DFT results

crystal & space group & functional & DOS near E_F (about ±0.4 eV) [states/eV per atom] & degree of spin polarisation around E_F [%] & largest local magnetic moment (spin contribution) [Bohr magnetons] \\
\hline
MnCo2Fe3 & P-3m1 & r2SCAN-L & 0.802 & 25.25 & 2.651 \\